Calculated properties

low-density a-InGaZnO₄ (ρ = 4.75 g/cm³), O atom (bonded to 1 In and 2 Ga; 3.75 Å from the defect) at interstitial H (charge +1; as a hydroxyl; nearest metals Ga at 2.5 Å, In at 2.8 Å, In at 2.9 Å, In at 3.0 Å and In at 3.0 Å) by r²SCAN (remark: not checked against measurements; a learned potential made the glass; includes a lasting rearrangement of the glass; without the cell's charged background, about 0.2 eV higher per unit of positive charge; with the core hole its sign may differ) -> initial-state O 1s binding-energy shift (relative to its element's mean in the defect-free film) 0.18 eV, initial-state O 1s binding-energy shift (relative to the same atom without the defect) 0.01 eV